We ran r²SCAN+rVV10 on a Mo atom (in C6MoO5; bonded to 6 C) of reacted Mo(CO)6 (split into C6MoO5 (on Si and Ti) and O (on Si and Ti)) on bare C54-TiSi2(001) (coverage 0.64 per nm²) (remark: the thin slab distorts; the surface is metastable, as it has a lower form; other products may be lower) and found that its shortest Mo–C bond length is 2.01 angstrom, its max. Mo-C bond distance is 2.28 angstrom and its height h above the top non-H atom of the adsorbate-free slab is 3.0 angstrom.
We ran r²SCAN+rVV10 on a Mo atom (in a molecule with no bond to the surface; bonded to 6 C) of intact adsorbed Mo(CO)6 on amorphous HfO2 with 6.7 OH per nm² (coverage 0.84 per nm²) (remark: one small patch, and a learned potential made the glass) and found that its shortest Mo–C bond length is 2.04 angstrom, its max. Mo-C bond distance is 2.07 angstrom and its height h above the top non-H atom of the adsorbate-free slab is 1.1 angstrom.